First-principles data

| compound | case | method | remark | on-site force constant of Co (softest direction) [eV/Å²] | on-site force constant of Co (intermediate direction) [eV/Å²] | on-site force constant of Co (stiffest direction) [eV/Å²] |
|---|---|---|---|---|---|---|
| zinc blende BN | Co_B defect, charge-neutral, N↑ − N↓ = 2 | DFT (PBEsol) | rough, as its electronic state depends on the k-points; the force constants are rough; sensitive to a small gap between the defect's levels | 23.3 | 36.5 | 37.3 |